Q: What does HSE06 give for an In monovacancy near the interface of Al2O3-capped, As-terminated In0.5Ga0.5As(001) (8.4 Å into the In0.5Ga0.5As from interface 2, lower As-terminated (001) In0.5Ga0.5As surface against Al2O3, 4 As nearest neighbours) (remark: one site in one model; a broken-symmetry spin state; this method missed its lab check)?
A: The effective Hubbard correlation energy U of the defect at charge -2 is 0.26 eV.

Q: What does PBEsol on HSE06 geometries give for a vacancy on the phosphorus sublattice paired with a silicon-on-gallium substitution in 3C-gallium(III) phosphide (charge -1, spin 1/2, about C1 symmetry, nucleus: Si with 3 P at 2.32 to 2.36 Å, part of the defect, 3.49 Å from the atom with the most spin) (remark: a lower, rearranged state exists)?
A: The net unpaired spin inside the atomic Voronoi polyhedron is 0.058 electrons.

Q: What does harmonic transition-state theory on RPBE//rev-vdW-DF2 give for the elementary step SiI2CH3* → SiICH3* + I* over the silicon-terminated (021) facet of C49-phase TiSi2 (axis convention a < c < b) (remark: the surface itself rearranges)?
A: The log10 k_fwd (s⁻¹) at 200 °C is 7.1, the log10 k_fwd (s⁻¹) at 300 °C is 8.1, the log10 k_fwd (s⁻¹) at 400 °C is 8.8 and the log10 of the site-normalized backward rate constant in s⁻¹ at unit coverages, 300 °C is 2.5.

Task: estimate the r²SCAN on HSE06 geometries result for a vacancy on the silicon sublattice paired with a titanium-on-hafnium substitution in hafnon (hafnium orthosilicate) (charge -1, spin 1/2, about C2v symmetry, nucleus: Si with 4 O at 1.62 to 1.64 Å, 4.28 Å from the atom with the most spin, mean of 2 alike).
Answer: net unpaired spin inside the atomic Voronoi polyhedron 0.000 electrons

Q: What does HSE06 give for a sulfur-on-oxygen substitution paired with a phosphorus-on-silicon substitution in alpha-quartz silicon dioxide in No. 154 (charge 0, spin 1/2, about C1 symmetry, nucleus: P with 3 O at 1.59 to 1.63 Å and 1 S at 2.23 Å, part of the defect and with the most spin) (remark: this charge is never the stable one; the isotropic part lacks core polarization)?
A: The A_iso(³¹P) is 2753 MHz and the b(³¹P) (A∥ = a + 2b) is 112 MHz.

Task: estimate the RPBE on r²SCAN geometries result for dissolved Cd in molybdenum mononitride (MoN) in No. 62 (Δμi ≤ 0 and vacancy E_f ≥ 0 as the only bounds on the rich limits, no limits from other compounds) (remark: the same calculation in r2SCAN missed its lab check; the perfect host can distort, which makes this less sure; this route is in doubt).
Answer: equilibrium Ea for Mo-vacancy-assisted diffusion from the ground-state site, Mo-rich 2.85 eV and equilibrium Ea for Mo-vacancy-assisted diffusion from the ground-state site, N-rich 2.41 eV

Task: estimate the r²SCAN+rVV10 with HSE06 band edges result for interstitial As in orthorhombic Sb2Se3 in Pnma (remark: a lower state may be missing; a further charge may be stable).
Answer: highest stable defect charge state 3 e

Task: estimate the LC-ωPBE-D3(BJ)/SMD//B3LYP-D4 result for the aqueous cleavage of the Ti-N bond of Ti(OOH)(OH)2-NHTi(OH)3 (a cluster model of titanium nitride in peroxide) by OH⁻ (reactants plus 3 explicit H2O, etchant conc. 1 M, hydrolysis route) (remark: this method missed its lab check; includes the metal's uptake of water; the metal may hold too few waters; forms with a further bridge, which can be much lower, were left out).
Answer: free energy of the pre-reaction complex with respect to the isolated reactants at 25 °C -43.2 kJ mol⁻¹

Q: What does optB88-vdW//rev-vdW-DF2 give for the elementary step MoOCl* → MoO* + Cl* on the Si-terminated (110) surface of Mo3Si at a preadsorbed Si coverage of 14.8 nm⁻² (periodic surface cell of 1.35 square nanometres) (remark: the same calculation in rev-vdW-DF2 missed its lab check on clean surfaces' barriers; the layer has a lower arrangement that the search missed; the surface itself rearranges)?
A: The change in transition-state energy from the clean surface, with both energies relative to the gas is -0.37 eV.

Task: estimate the rev-vdW-DF2 result for the reaction MoO2I2* → MoO2I* + I* on Mo(110) precovered with 14.3 Zn per nm² (1.12 nm² cell) (remark: this method missed its lab check on clean surfaces' barriers; an adsorbed state may be short-lived; it may split as it lands).
Answer: activation energy from the adsorbed reactant 0.03 eV

Task: estimate the r2SCAN result for an O atom (bonded to 1 Ga and 3 Zn; 3.75 Å from the defect) at interstitial H (charge +1; as a hydroxyl; nearest metals Zn at 2.4 Å, Ga at 2.5 Å, Zn at 2.6 Å, Zn at 2.6 Å and Zn at 2.8 Å) in amorphous Ga-Zn-O with Ga:Zn = 1:5 (remark: not checked against measurements; a learned potential made the glass; includes a lasting rearrangement of the glass; without the cell's charged background, about 0.2 eV higher per unit of positive charge; with the core hole its sign may differ).
Answer: initial-state chemical shift of the O 1s binding energy from its mean in the defect-free film 0.30 eV and initial-state oxygen 1s core-electron binding energy minus that of the same atom without the defect 0.16 eV

Task: estimate the r2SCAN result for an O atom (bonded to 1 In, 2 Ga and 1 Zn; to 1 In, 1 Ga and 1 Zn without the defect; 2.48 Å from the defect) at an O vacancy holding one H (charge -1; as H on metal; the missing O was bonded to 1 In, 1 Ga and 1 Zn; nearest metals Ga at 1.5 Å, In at 1.8 Å, Zn at 2.3 Å, In at 3.4 Å and Ga at 3.6 Å) in a-InGaZnO (In:Ga:Zn = 1:4:1) (remark: not checked against measurements; a learned potential made the glass; metals trap two of the electrons, and in HSE06 such forms are almost never as stable as charge +1; without the cell's charged background, about 0.2 eV higher per unit of positive charge; with the core hole its sign may differ).
Answer: initial-state chemical shift of the O 1s binding energy from its mean in the defect-free film -0.35 eV and initial-state oxygen 1s core-electron binding energy minus that of the same atom without the defect -0.05 eV

Task: estimate the harmonic transition-state theory on RPBE//rev-vdW-DF2 result for the reaction H2* → 2 H* on Si-terminated tetragonal WSi2(112) precovered with 8.0 Cl per nm² (periodic surface cell of 1.24 square nanometres) (remark: the surface itself rearranges; the layer rearranges into a lower form than its reference; the layer has a lower arrangement that the search missed; may include a further rebuilding of the surface; the products may have a lower form, or attract; the saddle is mainly another motion than the bond's breaking).
Answer: log10 of the site-normalized backward rate constant in s⁻¹ at unit coverages, 300 °C 10.1

Task: estimate the r2SCAN result for the recoil ejection of SiH from the surface of Si0.5Ge0.5(100)-(2×1) with one H on each dimer atom, then O added at 3.3 per nm² (Si at z_top − 1.36 Å (z_top = highest atom), SiH kicked as one unit along the outward normal, bonded to the surface via 1 Si-Ge and 2 Si-O, A = 1.22 nm², T = 0 K).
Answer: pre-recoil Si–Ge bond distance between the kicked species and the surface 2.44 angstrom, mean silicon-oxygen bond length to the surface before the kick 1.63 angstrom, Si-H bond length within the group before the kick 1.48 angstrom, sum of Bader charges over the group's atoms prior to recoil 1.76 e and mean Bader charge on the bonded O neighbors before the kick -1.63 e

Q: What does DD-PBE0 on HSE06 geometries give for a vacancy on the oxygen sublattice paired with a magnesium-on-hafnium substitution in o-hafnia in No. 29 (charge +1, spin 1/2, on the O site with 3 Hf at a mean 2.10 Å, about C1 symmetry, nucleus: Hf with 7 O at 2.04 to 2.24 Å, 2.24 Å from the atom with the most spin) (remark: this charge is never the stable one; the electron may be partly the host's own)?
A: The net unpaired spin inside the atomic Voronoi polyhedron is -0.011 electrons.

Task: estimate the r²SCAN+rVV10 result for a surface O atom (bonded to 3 In, and to Ga of the adsorbate; 0.4 Å below the adsorbate-free surface's top heavy atom) beside the adsorbed product of the step O-GaMe2* + H2O → O-GaMe(OH)* + CH4 (earlier: GaMe3 binds at O-H and loses Me as CH4) on hydroxylated (111)-oriented slab of bixbyite In2O3 with 3.4 bridged OH groups per nm² (0.56 nm⁻² coverage) (remark: the product may have lower forms).
Answer: shortest O–In bond length 2.17 angstrom, longest O-In bond distance 2.35 angstrom and distance from surface O to the bonded Ga atom of the adsorbate 1.87 angstrom